Calculated properties

Within DFT (r2SCAN), the (10-10) facet of NiAs-type vanadium monophosphide (thickness t = 13.4 Å) is found to have a vacuum work function of 4.85 eV.
The (11-20) surface of TaNbC2 (P-6m2) (9.2 Å film) was studied in DFT (r2SCAN), where its vacuum work function equals 4.03 eV.
The (110) facet of Nb5Ti2 (C2/m, No. 12) (thickness t = 9.0 Å) was studied in DFT-PBE, where its vacuum work function equals 4.15 eV.
A film with its surfaces parallel to the (100) planes of Ni3Pt2 (≈8-Å-thick layer, film plane {211} in the underlying cubic frame) was studied in DFT-PBE, where its vacuum work function equals 5.24 eV.